First-principles data

orthorhombic C2HN3PbS (space group Pbca) was studied in r²SCAN+rVV10, where its hole mass (along a) equals 0.46 m_e, its hole mass (along c) equals 0.50 m_e and its hole mass (along b) equals 11 m_e. Within r²SCAN+rVV10, rhombohedral CmSI (space group R-3m) is found to have a sizes of spin moments (with spin-orbit coupling, Cm) of 6.51 μB. Within HSE06, C12H8N2O9P2VZn2 (space group P-1) is found to have a calculated least direct gap of 3.28 eV. HfTcSn (space group I4/mmm) was studied in r²SCAN, where its quadrupole coupling size (Tc) equals 25.8 MHz, its highest NQR line (Tc) equals 3.97 MHz, its field gradient Vzz (Sn) equals -4.65 ×10²¹ V/m² and its field gradient's asymmetry (Sn) equals 0.00.